Simulation summary

crystal & space group & system & functional & remark & formation energy [eV] \\
\hline
rhombohedral Ta₂PdC & R3̄m & neutral Pd_Ta defect, 28-atom supercell, elemental reference states & DFT (PBEsol) & - & 1.85 \\
K2TiRuO6 & Fm-3m & neutral K vacancy, 40-atom cell, from the pure elements & r²SCAN+rVV10 & - & 4.46 \\
monoclinic Ga₄TeSe₃ & P2₁/m & neutral V_Ga defect (site 1 of 4), 32-atom supercell, elemental reference states & HSE06+D3(BJ) & doubtful: it includes the strain energy of another functional's geometry & 2.95 \\
monoclinic HfTiMo₂N₂ & Pm & neutral V_Mo defect (site 1 of 2), 24-atom supercell, elemental reference states & r2SCAN meta-GGA & - & 2.23 \\